aqueous conversion of [MoF2(OH)2(H2O)2] (distorted octahedral, triplet) to [MoF2(OH)2(H2O)] (trigonal bipyramidal, triplet), mass-balanced with liquid-phase water by LC-ωPBE-D3(BJ)/SMD//B3LYP-D4 with no outer waters (remark: not checked against measurements) -> standard Gibbs energy change at 25 °C 4.1 kJ/mol
aqueous conversion of [TiO(C2H3O2)(OH)3(H2O)]²⁻ (distorted octahedral, singlet, ligand bound by 1 carboxyl O) to [TiO(C2H3O2)(OH)3]²⁻ (square pyramidal, singlet, ligand bound by 1 carboxyl O), balanced by liquid water; ligand, in any protonation state: acetate by r2SCAN-D4/SMD//B3LYP-D4 with no outer waters (remark: not checked against measurements) -> standard Gibbs energy change at 25 °C -8.9 kJ/mol
aqueous conversion of [In(C2H4NO2)(H2O)4]²⁺ (octahedral, singlet, ligand bound by 1 amine N and 1 carboxyl O) to [In(C2H5NO2)(OH)(H2O)4]²⁺ (octahedral, singlet, ligand bound by 1 carboxyl O, protonated at amine N), balanced by liquid water; ligand, in any protonation state: glycinate by r2SCAN-D4/SMD//B3LYP-D4 with no outer waters (remark: not checked against measurements) -> standard Gibbs energy change at 25 °C 6.5 kJ/mol
aqueous conversion of [Bi(OH)(H2O)5]²⁺ (pentagonal pyramidal, singlet) to [Bi(OH)(H2O)4]²⁺ (square pyramidal, singlet), mass-balanced with liquid-phase water by LC-ωPBE-D3(BJ)/SMD//B3LYP-D4 with no outer waters (remark: not checked against measurements) -> standard Gibbs energy change at 25 °C 0.1 kJ/mol